Computed values

* ZrAl3-type MnPd₃, (116) surface: DFT-r2SCAN electron work function 4.7 eV
* BP (Fm-3m): DFT-r2SCAN net magnetic moment μ 0.0 Bohr magnetons per atom